First-principles data

We ran r²SCAN+rVV10 on β-Si3N4 on Si(111) (remark: an idealized interface; not checked against measurements) and found that its high-frequency (clamped-ion) inverse interface capacitance is 12.8 m²/F and its ΔEOT (frozen ions) is 4.4 Å. We ran r²SCAN+rVV10 on ZrO2(001) (P4_2/nmc) (distorted by relaxation) on HfN(100) (Fm-3m) (remark: an idealized interface; this method failed its lab check) and found that its high-frequency (clamped-ion) inverse interface capacitance is -0.9 m²/F and its ΔEOT (frozen ions) is -0.3 Å. We ran r²SCAN+rVV10 on LaOF(100) (P4/nmm) on 1L MoSe2 (remark: an idealized interface; this method failed its lab check) and found that its high-frequency (clamped-ion) inverse interface capacitance is 6.7 m²/F and its ΔEOT (frozen ions) is 2.3 Å. When BaTiO3(210) (P4mm) (distorted by relaxation) on Ru(10-10) (P6_3/mmc) is calculated with r²SCAN+rVV10 (remark: an idealized interface; this method failed its lab check), the high-frequency (clamped-ion) inverse interface capacitance is -0.6 m²/F and the ΔEOT (frozen ions) is -0.2 Å. We ran r²SCAN+rVV10 on Pmc21 ScAlN2(110) on Fm-3m Pd(110) (remark: an idealized interface; this method failed its lab check) and found that its high-frequency (clamped-ion) inverse interface capacitance is -1.3 m²/F and its ΔEOT (frozen ions) is -0.4 Å. We ran r²SCAN+rVV10 on Si3N4(0001) (P6_3/m) on WSi2(110) (I4/mmm) (remark: an idealized interface; this method failed its lab check) and found that its high-frequency (clamped-ion) inverse interface capacitance is -0.2 m²/F and its ΔEOT (frozen ions) is -0.1 Å. We ran r²SCAN+rVV10 on SrF2(111) (Fm-3m) on WN(10-10) (P-6m2) (remark: an idealized interface; this method failed its lab check) and found that its high-frequency (clamped-ion) inverse interface capacitance is 2.5 m²/F and its ΔEOT (frozen ions) is 0.9 Å. We ran r²SCAN+rVV10 on SrF2(111) (Fm-3m) on VN(100) (Fm-3m) (remark: an idealized interface; this method failed its lab check) and found that its high-frequency (clamped-ion) inverse interface capacitance is 3.0 m²/F and its ΔEOT (frozen ions) is 1.0 Å. We ran r²SCAN+rVV10 on Fd-3m C(110) on P42/mnm IrO2(100), which rearranged (remark: an idealized interface; this method failed its lab check) and found that its high-frequency (clamped-ion) inverse interface capacitance is -0.4 m²/F and its ΔEOT (frozen ions) is -0.1 Å. We ran r²SCAN+rVV10 on SiO2(001) (I-42d) (distorted by relaxation) on TaN(100) (Fm-3m) (remark: an idealized interface; this method failed its lab check) and found that its high-frequency (clamped-ion) inverse interface capacitance is 3.0 m²/F and its ΔEOT (frozen ions) is 1.0 Å. We ran r²SCAN+rVV10 on ZrO2(11-1) (P2_1/c) on Ta(100) (Im-3m) (remark: an idealized interface; this method failed its lab check) and found that its high-frequency (clamped-ion) inverse interface capacitance is -3.4 m²/F and its ΔEOT (frozen ions) is -1.2 Å. We ran r²SCAN+rVV10 on P-3m1 La2O3(0001) on Im-3m Nb(111) (remark: an idealized interface; this method failed its lab check) and found that its high-frequency (clamped-ion) inverse interface capacitance is -2.1 m²/F and its ΔEOT (frozen ions) is -0.7 Å. When HfSiO4(100) (I4_1/amd) on TiAl(001) (P4/mmm) is calculated with r²SCAN+rVV10 (remark: an idealized interface; this method failed its lab check), the high-frequency (clamped-ion) inverse interface capacitance is -2.2 m²/F and the ΔEOT (frozen ions) is -0.8 Å. When HfO2(10-1) (P2_1/c) on NiSi(011) (Pnma) is calculated with r²SCAN+rVV10 (remark: an idealized interface; this method failed its lab check), the high-frequency (clamped-ion) inverse interface capacitance is 0.6 m²/F and the ΔEOT (frozen ions) is 0.2 Å. When SrZrO3(101) (Pnma) on Ru(10-10) (P6_3/mmc) is calculated with r²SCAN+rVV10 (remark: an idealized interface; this method failed its lab check), the high-frequency (clamped-ion) inverse interface capacitance is -2.3 m²/F and the ΔEOT (frozen ions) is -0.8 Å. When Fd-3m C(100) on P4/mmm TiAl(110), which rearranged is calculated with r²SCAN+rVV10 (remark: an idealized interface; this method failed its lab check), the high-frequency (clamped-ion) inverse interface capacitance is -1.9 m²/F and the ΔEOT (frozen ions) is -0.7 Å. We ran r²SCAN+rVV10 on ZnGa2O4(100) (Fd-3m) on Au(100) (Fm-3m) (remark: an idealized interface; this method failed its lab check) and found that its high-frequency (clamped-ion) inverse interface capacitance is -1.4 m²/F and its ΔEOT (frozen ions) is -0.5 Å. We ran r²SCAN+rVV10 on TiO2(112) (I4_1/amd) on Pt(100) (Fm-3m) (remark: an idealized interface; this method failed its lab check) and found that its high-frequency (clamped-ion) inverse interface capacitance is 0.0 m²/F and its ΔEOT (frozen ions) is 0.0 Å. When I-42m Zr3GeO8(001) on Im-3m Nb(100) is calculated with r²SCAN+rVV10 (remark: an idealized interface; this method failed its lab check), the high-frequency (clamped-ion) inverse interface capacitance is -0.8 m²/F and the ΔEOT (frozen ions) is -0.3 Å. When SiO2(001) (P4_12_12) on Cu(100) (Fm-3m) is calculated with r²SCAN+rVV10 (remark: an idealized interface; this method failed its lab check), the high-frequency (clamped-ion) inverse interface capacitance is -2.5 m²/F and the ΔEOT (frozen ions) is -0.9 Å. When HfSiO4(101) (I4_1/amd) on Ta(110) (Im-3m) is calculated with r²SCAN+rVV10 (remark: an idealized interface; this method failed its lab check), the high-frequency (clamped-ion) inverse interface capacitance is -0.8 m²/F and the ΔEOT (frozen ions) is -0.3 Å. When BN(0001) (P6_3/mmc) on Pd(111) (Fm-3m) is calculated with r²SCAN+rVV10 (remark: an idealized interface; this method failed its lab check), the high-frequency (clamped-ion) inverse interface capacitance is -2.4 m²/F and the ΔEOT (frozen ions) is -0.8 Å. When HfO2(11-1) (P2_1/c) on TiN(100) (Fm-3m) is calculated with r²SCAN+rVV10 (remark: an idealized interface; this method failed its lab check), the high-frequency (clamped-ion) inverse interface capacitance is 0.1 m²/F and the ΔEOT (frozen ions) is 0.1 Å. We ran r²SCAN+rVV10 on Aea2 Si2CN4(100) on Fm-3m Cu(110) (remark: an idealized interface; this method failed its lab check) and found that its high-frequency (clamped-ion) inverse interface capacitance is -2.8 m²/F and its ΔEOT (frozen ions) is -1.0 Å.